Simulation summary

Calculations on Ge2ZrTiO6 (space group Pmm2) with DFT-LDA (remark: doubtful) yield a hole effective mass (harmonic mean over directions) of 0.614 mₑ. With PBE+D3(BJ), we obtain for Al4TeSeS2 (space group P3m1) (remark: doubtful: the gap is so narrow that the bands may be inverted) a hole effective mass (harmonic mean over directions) of 0.306 mₑ. Calculations on InGa3O6 (space group Cm) with PBE+D3(BJ) (remark: doubtful) yield a hole effective mass (harmonic mean over directions) of 0.621 mₑ. Calculations on Ga4As3P (space group Cm) (-3% biaxial strain in the (001) plane) with DFT-LDA yield a hole effective mass (harmonic mean over directions) of 0.151 mₑ, an E_strained − E_unstrained of 19.28 meV per atom and a direction-averaged in-plane stress σip (positive for tension) of -4.960 GPa. With GGA-PBEsol, we obtain for AlGaIn2O6 (space group Cm) (+2% biaxial strain in the (001) plane) (remark: doubtful) a hole effective mass (harmonic mean over directions) of 2.598 mₑ. With GGA-PBE, we obtain for TiO2-II (space group Pbcn) a hole effective mass (harmonic mean over directions) of 1.534 mₑ. In experiments on TiO2 (anatase, I41/amd), the hole mass is 0.8 m_e (298 K). Calculations on ZrAl2BaO6 (space group R32) (at 1.5 GPa) with GGA-PBE yield a hole effective mass (harmonic mean over directions) of 1.052 mₑ. With r²SCAN+D3(BJ), we obtain for AlB3N4 (space group Imm2) (at 3 GPa) (remark: doubtful) a hole effective mass (harmonic mean over directions) of 1.085 mₑ.